Simulation summary

Q: What does HSE give for CaCu₂SiSe₄ (I-42m)?
A: The volume is 23.5 Å³/atom.

Task: estimate the rev-vdW-DF2 result for NaLuO₂ (P6₃/mmc) (pressure: 2 GPa).
Answer: volume 13.0 Å³/atom